Computed values

We ran r2SCAN+rVV10 on a B atom (in B2H5; bonded to 3 H and B, and to O of the surface) of reacted B2H6 (split into B2H5 (on O) and H (on Ga)) on clean (010) surface of β-Ga2O3 (adsorbate coverage of 0.73 per nm²) (remark: the surface is metastable, as it has a lower form; other products may be lower) and found that its distance from B to its nearest bonded H neighbour is 1.19 Å, its maximum B–H bond length is 1.38 Å, its r(B-B) is 1.75 Å, its B(adsorbate)-O(surface) bond distance is 1.39 Å and its Δz above the uppermost heavy atom of the adsorbate-free surface is 2.1 Å.